ωB97M-V//ωB97X-D3(BJ) gives gaseous Sc(vinyl)Cl2 (name: dichloro(vinyl)scandium) a Sc 3d weight in the excess-electron MO of the rearranged anion of 60 %, a Sc 4s weight in the excess-electron MO of the rearranged anion of 25 %, a portion of the attached electron's MO in the rearranged anion not spanned by the occupied free-atom shells of 16 % and a square root of the mean-square radius of the rearranged anion's excess-electron orbital of 1.6 angstrom.